Compound  System  Method  Remark  Result
Cu (111), bare  reaction C5H7O2* + H2 → Hacac + H* at a full inhibitor layer of acetylacetone (enol) (bound by Hacac → C5H7O2* + ½ H2; 2.7 per nm²), surface cell area 1.48 nm²  optB88-vdW//r²SCAN+rVV10  r2SCAN+rVV10 missed its lab check on layers' densities and losses  transition-state energy (relative to the separated reactants) 0.58 eV; largest barrier from a minimum on the path itself 0.55 eV; reaction energy (from the separated reactants to the adsorbed products) 0.11 eV; reaction energy (from the separated reactants to the separated products) 0.67 eV; desorption energy of the gaseous product 0.56 eV
polar orthorhombic (Pca21) ZrO2 with Sr on 3.12% of the cation sites and compensating vacancies on 1.56% of the O sites  stress-free, one quasi-random Zr31SrO63 cell, single domain, axis 1 the long one and 3 along the polarization as counted from fluorite  HSE  not checked against measurements  piezoelectric constant d33 -1.4 pm/V; piezoelectric constant d31 -3.9 pm/V; piezoelectric constant d32 -3.1 pm/V; piezoelectric constant d15 -4.4 pm/V; piezoelectric constant d24 6.6 pm/V; piezoelectric constant d33,f of a clamped film (along c) -3.45 pm/V
α-cristobalite SiO2(101) with 4.9 single silanols per nm²  N atom (in a molecule with no bond to the surface; bonded to C and N; accepting an H bond from O) of intact adsorbed 1,2,4-triazole, coverage 0.61 per nm²  HSE06 ΔSCF on r²SCAN+rVV10 geometries  its lab check passed, but had no case like this  core-level N 1s binding energy (from the vacuum level of the adsorbate-free surface, calibrated to one measured line) 406.22 eV
wz-AlN:Ca,Zr with 8.33% Ca and 8.33% Zr as percentages of all cation sites  unstressed, disorder represented by a single Al40Ca4Zr4N48 quasirandom cell  r²SCAN  -  longitudinal sound speed along c at open circuit 9.52 km/s
amorphous InGaZnO4 quenched at 3 K/ps  O atom (neighbours Ga at 1.82 Å (which has 4 O), Ga at 1.89 Å (4 O), In at 2.24 Å (6 O); 1.53 Å from the defect) at an O vacancy (charge +2; the missing O was bonded to 2 Ga and 1 Zn; nearest metals Ga at 1.9 Å, Ga at 2.0 Å, Zn at 2.7 Å, Zn at 2.8 Å and Zn at 3.2 Å), broadened by 1 eV, energy scale aligned to the experimental peak of ZnO  r²SCAN with half a core hole  such values missed their lab check; a learned potential made the glass  onset of the O K-edge absorption (where the cross-section reaches 0.25 Mb) 532.42 eV; centroid of the O K-edge absorption (over 528 to 548 eV) 538.93 eV; peak energy of the O K-edge absorption (1st of 4 peaks) 534.6 eV; peak energy of the O K-edge absorption (2nd of 4 peaks) 537.0 eV; peak energy of the O K-edge absorption (3rd of 4 peaks) 539.4 eV; peak energy of the O K-edge absorption (4th of 4 peaks) 547.3 eV
the reaction Rh(CH2CHCH2)* + O* → Rh* + CH2CH(CH2)O* on Rh(211)  -  r²SCAN+rVV10//rev-vdW-DF2  this method puts whole depositions too far uphill; the slab's lower magnetic state isn't used  reaction energy (each species adsorbed separately) 1.31 eV
a-HfO2/a-Al2O3 interface with a nearby oxygen vacancy  0.9 Å into the amorphous HfO2 from interface 1, total charge +2, reaction: H in the O vacancy + H on a nearby anion → the vacancy + H2  r²SCAN + transition-state theory with a kT/h prefactor  one path at one site in one model; may include a change elsewhere in the stack; the products have a lower arrangement; not checked against measurements  log10 of the zero-point-corrected reverse rate per second (at 125 °C) 7.7; log10 of the zero-point-corrected reverse rate per second (at 400 °C) 10.1
gas-phase reaction Ti(N(CH3)2)2Cl2 → TiH(N(CH3)2)Cl2 + CH3NCH2  -  ωB97M-V//PBE0-D3(BJ)  not checked against measurements  reaction enthalpy at 298 K 213.2 kJ/mol
p(2×2)-O/Ir(111) (0.25 ML, fcc hollow)  N atom (in N2; bonded to N) of reacted N2O (split into N2 (on Ir) and O (on Ir)), surface coverage 0.98 nm⁻²  RPBE ΔSCF on r²SCAN+rVV10 geometries  other products may be lower  core-level N 1s binding energy (from the Fermi level, calibrated to one measured line) 398.86 eV
CH3CHCHC/NiSi(111) with mixed Ni/Si termination  -  RPBE//rev-vdW-DF2  the same calculation in rev-vdW-DF2 missed its lab check  formation energy (against CH4(g) and H2(g)) 4.88 eV
amorphous In-Ga-Zn oxide (In:Ga:Zn = 1:3:6)  Zn atom (bonded to 4 O; 3.15 Å from the defect) at interstitial H (charge -1; as H on metal; nearest metals Zn at 1.7 Å, In at 1.9 Å, Zn at 2.8 Å, Zn at 2.9 Å and Zn at 3.2 Å)  HSE06 on r²SCAN geometries  such values missed their lab check; a learned potential made the glass; usually not the lowest form at this charge  quadrupole coupling C_Q of ⁶⁷Zn 27.6 MHz
amorphous indium gallium zinc oxide with an atomic ratio of In:Ga:Zn = 5:1:6  O atom (bonded to 2 In and 2 Zn; 3.15 Å from the defect) at interstitial H (charge -1; as a hydroxyl; nearest metals Zn at 2.1 Å, In at 2.4 Å, Zn at 2.5 Å, Zn at 2.6 Å and Zn at 2.9 Å)  LAK on r²SCAN geometries  such values missed their lab check; a learned potential made the glass; the structure isn't a minimum in HSE06; it may ionize in a larger cell; metals trap two of the electrons, and in HSE06 such forms are almost never as stable as charge +1; includes a lasting rearrangement of the glass  quadrupole coupling C_Q of ¹⁷O -2.45 MHz
amorphous In-Zn oxide (In:Zn = 5:1)  In atom (bonded to 6 O; 3.21 Å from the defect) at interstitial H (charge +1; as a hydroxyl; nearest metals In at 2.4 Å, Zn at 2.5 Å, In at 2.6 Å, Zn at 2.9 Å and In at 3.2 Å)  r²SCAN  not checked against measurements; a learned potential made the glass; without the cell's charged background, about 0.2 eV higher per unit of positive charge; with the core hole its sign may differ  initial-state In 1s binding-energy shift (relative to its element's mean in the defect-free film) 0.29 eV; initial-state In 1s binding-energy shift (relative to the same atom without the defect) 0.06 eV
gas-phase ion-pair formation e⁻ + ZnEtI → ZnI⁻ + C2H5⁺ + e⁻  -  CCSD(T)//ωB97X-D3(BJ)  not checked against measurements  thermochemical threshold energy at 0 K 8.71 eV
the reaction RuCl(CO)* → RuCl* + CO* on Al-terminated RuAl(100) precovered with 5.6 I per nm²  1.07 nm² cell  harmonic transition-state theory on RPBE//rev-vdW-DF2  the surface itself rearranges; the barrier may be too high, as the path starts above the reactants' lowest state; the saddle has no imaginary mode on a rigid slab  log10 of the backward rate constant in s⁻¹ (300 °C, per site at unit coverages) 5.7
F transfer from adsorbed SiF3N(CH3)2 to the Mo/Si-terminated tetragonal MoSi2(110) surface to give SiF2N(CH3)2* and F*  -  harmonic transition-state theory on RPBE//rev-vdW-DF2  DFT didn't follow the whole path  log10 of the backward rate constant in s⁻¹ (300 °C, per site at unit coverages) 3.0; log10 of the reaction probability per collision from the gas (300 °C) -15.5